[HSE06 on r²SCAN geometries] amorphous In-Ga oxide (In:Ga = 1:5), Ga atom (bonded to 5 O; 2.34 Å from the defect) at interstitial H (charge -1; as H on metal; nearest metals Ga at 1.5 Å, In at 2.3 Å, Ga at 2.3 Å, Ga at 3.5 Å and Ga at 3.5 Å) (remark: such values missed their lab check; a learned potential made the glass; usually not the lowest form at this charge; includes a lasting rearrangement of the glass): ⁷¹Ga C_Q = 15.0 MHz
[LAK on r²SCAN geometries] amorphous GaZnO_x (Ga/Zn = 5/1), Ga atom (bonded to 5 O; 3.46 Å from the defect) at an O vacancy holding one H (charge -1; as H on metal; the missing O was bonded to 3 Ga; nearest metals Ga at 1.8 Å, Ga at 1.8 Å, Ga at 2.5 Å, Ga at 3.4 Å and Ga at 3.7 Å) (remark: such values missed their lab check; a learned potential made the glass; metals trap two of the electrons): ⁷¹Ga C_Q = -12.1 MHz
[r2SCAN] amorphous InGaO_x (In/Ga = 2/1), Ga atom (with a share of the trapped electrons; neighbours O at 1.90, 1.90 and 1.91 Å; nearest metal In at 2.76 Å; 1.7 Å from the defect) at an O vacancy holding one H (charge -1; as H on metal; the missing O was bonded to 1 In and 2 Ga; nearest metals Ga at 1.7 Å, Ga at 1.9 Å, In at 1.9 Å, In at 3.2 Å and In at 3.3 Å) (remark: such values missed their lab check; a learned potential made the glass; it may ionize in a larger cell; metals trap two of the electrons, and in HSE06 such forms are almost never as stable as charge +1): ⁷¹Ga C_Q = 16.1 MHz, EFG asymmetry parameter η = 0.75
[r2SCAN] amorphous GaZnO_x (Ga/Zn = 1/5), Ga atom (bonded to 4 O at 1.83 to 1.89 Å), melt-quench model no. 3, without defects (remark: such values missed their lab check; a learned potential made the glass): ⁷¹Ga C_Q = -12.7 MHz, EFG asymmetry parameter η = 0.38